Calculated properties

With r2SCAN+rVV10, we obtain for Ge-substituted ZrO2 with the tetragonal P42/nmc structure and an Ge cation fraction of 6.25% (epitaxial constraint: polar phase (111), biaxial strain 0%, orientation of lowest energy for this phase, 1 SQS, Zr30Ge2O64) a CN_eff(Ge) of 4.0, an average first-shell bond length of Ge of 1.800 Å, a CN_eff(Zr) of 6.5, an average first-shell bond length of Zr of 2.143 Å, a CN_eff(O) of 3.0 and an average first-shell bond length of O of 2.102 Å.